[r2SCAN meta-GGA] AgAuCd2 [Fm-3m]: r.m.s. velocity on the Fermi surface = 14.95 10⁵ m/s, unscreened plasma frequency along a = 8.75 eV, plasma energy along the b direction = 8.75 eV, ħω_p,c = 8.75 eV
[HSE06 hybrid DFT] Mn2InCr3Se8 [R-3m]: largest local moment = 4.39 Bohr magnetons, magnetisation μ0M = 0.70 T, energy of the lowest non-ferromagnetic order relative to the ferromagnetic state = 5 meV per magnetic atom